According to r2SCAN+rVV10, a (Al2Ga)≡N• dangling bond near the Si3N4/polar Al0.25Ga0.75N interfaces (0.8 Å into the Al0.25Ga0.75N from interface 2, the N face, (000-1), of Al0.25Ga0.75N against Si3N4, total charge 0, reaction: N-H + H′2 → N-H′ + HH′) (remark: one path at one site in one model; an end point may not be fully relaxed; not checked against measurements) has an energy of the initial state relative to the neutral passivated site alone and H2 in the gas of 0.24 eV.
At the HISS level, an O dangling bond (backed by two Hf) near the interface of amorphous HfO2 on monolayer WS2 (1.1 Å into the amorphous HfO2 from interface 2, total charge 0, reaction: O-H + H′2 → O-H′ + HH′) (remark: one path at one site in one model; not checked against measurements) shows an energy of the initial state relative to the neutral passivated site alone and H2 in the gas of 0.46 eV, an energy of the transition state relative to the neutral passivated site alone and H2 in the gas of 3.51 eV and an energy of the final state relative to the neutral passivated site alone and H2 in the gas of 0.46 eV.